Computed values

zinc-blende BN, complex of a C-for-N substitution and a N vacancy defect (C_N–Vac_N), charge +1, spin 1/2, about Cs symmetry, nucleus: B with 3 N at 1.50 Å, with the most spin | HSE06 (remark: in a test radical the isotropic part was over 25% off the all-electron value) | smallest-magnitude principal value of the ¹¹B hyperfine tensor: 11.2 MHz | intermediate-magnitude principal value of the ¹¹B hyperfine tensor: 11.3 MHz | ¹¹B principal hyperfine component Azz (largest in magnitude): 51.2 MHz | core contribution to A_iso(¹¹B): -16.6 MHz